[PBEsol] ScNbO4 [P-4m2] (remark: doubtful): electron effective mass = 0.60 mₑ
[PBEsol] rhombohedral KO3I: electron effective mass = 0.46 mₑ
[PET-OMAD-S (machine-learned potential)] TiHfCN [P4/mmm], +1.6% uniaxial strain along [001]: V/N = 11.0 A^3/atom
[WC] WAl3 [I4/mmm]: electronic DOS in a window of about ±0.2 eV centered on the Fermi energy = 0.686 states/eV per atom, Fermi-surface average of v_F = 3.690 10⁵ m/s